Simulation summary

Crystal & System & Theory & Remark & 33 component of the piezoelectric strain tensor d [pm/V] & 31 component of the piezoelectric strain tensor d [pm/V] & 32 component of the piezoelectric strain tensor d [pm/V] & 15 component of the piezoelectric strain tensor d [pm/V] & 24 component of the piezoelectric strain tensor d [pm/V] \\
\hline
Al-doped ferroelectric orthorhombic ZrO$_2$ (Pca2_1) with 12.5% of the cations substituted, the dopants clustered on neighboring sites and charge-compensating vacancies on 3.12% of the O sites & zero stress, Zr$_{28}$Al$_4$O$_{62}$ supercell, single domain, axis 1 ∥ long axis, axis 3 ∥ P (fluorite reference) & LDA & not checked against measurements; uncertain, as one strain is very soft & -6.2 & -0.7 & -5.0 & -1.1 & 7.7 \\